Task: estimate the HISS result for a Si dangling bond (backed by three C) with As in place of the Si near the interface of SiO2 on the polar faces of 4H-SiC (0.8 Å into the 4H-SiC from interface 1, the Si face, (0001), of 4H-SiC against SiO2) (remark: one site in one model; shallow levels aren't counted).
Answer: q(E_F = E_VBM), 4H-SiC 1 e and q(E_F = E_C), 4H-SiC 0.00 e